When orthorhombic Mn8CoNiPt6 (Cmmm, No. 65) is calculated with DFT-r2SCAN, the magnetic moment is 0.0 Bohr magnetons per atom. When trigonal Sc7Zr2N6 (P-31m, No. 162) is calculated with r2SCAN+rVV10, the magnetic moment is 0.0 Bohr magnetons per atom. We ran DFT-r2SCAN on double perovskite Sr2ScTaO6 (P21/c, No. 14) and found that its magnetic moment is 0.0 Bohr magnetons per atom. When monoclinic Mg3CdBeTe5 (P21, No. 4) is calculated with r2SCAN+rVV10, the magnetic moment is 0.0 Bohr magnetons per atom.